## an O vacancy with added H near the interface of SiO2 on the polar faces of GaN, 5.8 Å into the amorphous SiO2 from interface 1, the Ga face, (0001), of GaN against SiO2
HSE06 hybrid DFT results
remark: one site in one model; the passivant doesn't stay bonded at the defect; the defect moves or rebonds away from this site; not checked against measurements
H binding energy (positive if bound) relative to interstitial H 3.9 Å into amorphous SiO₂, Fermi level at the VBM of GaN: -0.23 eV
H binding energy (positive if bound) relative to interstitial H 3.9 Å into amorphous SiO₂, Fermi level at mid-gap of GaN: -0.23 eV